{"formula": "Sm2O2(CN2)", "sg": "P-3m1", "case": "interstitial O", "xc": "HSE06 hybrid DFT", "remark": "further charges may be stable; 4f levels left out", "(−2/0) level relative to the valence band maximum [eV]": 2.10, "(−2/0) level's depth below the conduction band minimum [eV]": 2.95}
{"formula": "Ta4Rh5 (110)", "sg": "I4/mmm", "case": "3 Rh termination above 2 Ta and, on the other side, 2 Ta termination above Rh", "xc": "r2SCAN meta-GGA", "γ_avg [J/m2]": 2.83, "mean direction-averaged surface stress (tensile positive) [N/m]": 2.2}
{"formula": "MgSe2O6F2", "sg": "P-3", "xc": "r2SCAN+rVV10", "energy of exfoliation [meV/Å^2]": 12.5, "layer exfoliation energy (ΔE_exf) [meV per atom]": 26, "monolayer ionization energy [eV]": 9.07, "single-layer electron affinity [eV]": 4.26}
{"formula": "GeAs2-type silicon diphosphide", "case": "point defect V_P, Wyckoff position 4g (0.17, 0.3, 0)", "xc": "r2SCAN+rVV10 with HSE06 band edges", "remark": "further charges may be stable", "unpaired electron number in the q = +1 state": 0.00, "unpaired electron number in the q = 0 state": 1, "unpaired electron number in the q = -1 state": 0.00}
{"formula": "InGa7O12", "sg": "P-1", "case": "point defect N_O, Wyckoff position 2i (0.46, 0.19, 0.97)", "xc": "r2SCAN with HSE06 band edges", "free-to-bound emission linewidth at room temperature (electron capture in charge state 0) [eV]": 0.66}
{"formula": "EuZnSi (10-12)", "sg": "P63/mmc", "case": "ZnSi termination above 2 Eu", "xc": "r2SCAN meta-GGA", "surface energy σ [J/m2]": 1.02}
{"formula": "Ba7Sn(BO3)6 (10-11)", "sg": "R-3", "case": "Ba termination above 2 O, from the bulk band edges", "xc": "HSE06 hybrid DFT", "ionization energy [eV]": 4.98}
{"formula": "orthorhombic perovskite calcium iridate (001)", "case": "2 O termination above O", "xc": "r2SCAN meta-GGA", "on-site magnetic moment μ of the outermost Ir atoms [Bohr magnetons]": 0.49}
{"formula": "CuInSeS (110)", "sg": "Cc", "case": "Cu termination above S, from the bulk band edges", "xc": "HSE06 hybrid DFT", "ionization energy [eV]": 5.74}
{"formula": "BaSn2Sb2", "sg": "R-3m", "xc": "r2SCAN+rVV10", "monolayer ionization energy [eV]": 4.31, "single-layer electron affinity [eV]": 3.48, "monolayer thickness between outermost atomic centers [Å]": 7.54, "single-layer strain on separation from the parent crystal [%]": -0.7, "interlayer distance in the bulk crystal [Å]": 11.14, "min. interlayer contact length [Å]": 3.65}
{"formula": "Zr3Pd2PtIn3", "sg": "P-62m", "case": "(10-10) surface, ending in half a plane of ZrPtIn over In", "xc": "r2SCAN meta-GGA", "mean of the two principal surface stresses (tension positive) [N/m]": 1.6}
{"formula": "alpha-aluminum oxide", "case": "H_i–Ti_Al", "xc": "HSE06 hybrid DFT", "association energy (Ti_Al^• + H_i^• → (Ti_Al-H_i)^••, > 0 is attractive) [eV]": -0.40, "association energy (Ti_Al^× + H_i^• → (Ti_Al-H_i)^•, > 0 is attractive) [eV]": 0.12, "association energy (Ti_Al^× + H_i^× → (Ti_Al-H_i)^×, > 0 is attractive) [eV]": 2.01, "association energy (Ti_Al^× + H_i′ → (Ti_Al-H_i)′, > 0 is attractive) [eV]": 1.35, "association energy (Ti_Al′ + H_i′ → (Ti_Al-H_i)′′, > 0 is attractive) [eV]": 0.45}
{"formula": "CuInTe2", "sg": "I-42d", "case": "Mg on In's site, in the growth that favours it most", "xc": "r2SCAN+rVV10 with HSE06 band edges", "formation energy at the VBM for charge state 0 [eV]": 0.51, "formation energy at the VBM for charge state -1 [eV]": 0.55}
{"formula": "Zn2TeSe", "sg": "P3m1", "case": "point defect F_Te, in the growth regime where the defect forms most readily", "xc": "r2SCAN+rVV10 with HSE06 band edges", "defect formation energy at mid-gap [eV]": 1.11}
{"formula": "SrMg2As2", "sg": "P-3m1", "case": "point defect V_Mg", "xc": "r2SCAN+rVV10 with HSE06 band edges", "unpaired electron number in the q = -1 state": 1, "unpaired electron number in the q = -2 state": 0.00}
{"formula": "bixbyite yttria", "case": "V_Y–Si_Y", "xc": "HSE06 hybrid DFT", "remark": "the host may rearrange around Si_Y–v_Y(+1)", "net spin moment at charge +1 [Bohr magnetons]": 1}